Simulation summary

amorphous InGaZnO4 of low density (5.24 g/cm³), O atom (bonded to 1 In and 2 Ga at 1.87 to 2.23 Å), defect-free, quenched sample 1 / r2SCAN meta-GGA (remark: such values missed their lab check; a learned potential made the glass) / quadrupole coupling C_Q of ¹⁷O: 5.55 MHz / field-gradient asymmetry η: 0.80
amorphous In-Zn oxide (In:Zn = 1:3), O atom (bonded to 1 In and 3 Zn; 3.19 Å from the defect) at an O vacancy holding two H (charge +2; as one H on metal and a hydroxyl; the missing O was bonded to 1 In and 3 Zn; nearest metals Zn at 1.9 Å, Zn at 1.9 Å, In at 2.4 Å, Zn at 2.5 Å and Zn at 3.0 Å) / HSE06 on r2SCAN geometries (remark: such values missed their lab check; a learned potential made the glass) / quadrupole coupling C_Q of ¹⁷O: 1.62 MHz
amorphous oxide with a metal composition of In:Ga:Zn = 3:1:2, O atom (bonded to 1 Ga and 2 Zn; 3.09 Å from the defect) at an O vacancy holding one H (charge +1; as H on metal; the missing O was bonded to 2 In, 1 Ga and 1 Zn; nearest metals Zn at 2.0 Å, In at 2.1 Å, Ga at 2.3 Å, In at 2.5 Å and Zn at 3.2 Å) / r2SCAN meta-GGA (remark: such values missed their lab check; a learned potential made the glass) / quadrupole coupling C_Q of ¹⁷O: 5.07 MHz / field-gradient asymmetry η: 0.31
amorphous oxide with a metal composition of In:Ga:Zn = 1:3:6, O atom (bonded to 1 Ga and 3 Zn at 1.82 to 2.25 Å), defect-free, melt-quenched sample 2 / HSE06 on r2SCAN geometries (remark: such values missed their lab check; a learned potential made the glass) / quadrupole coupling C_Q of ¹⁷O: 3.87 MHz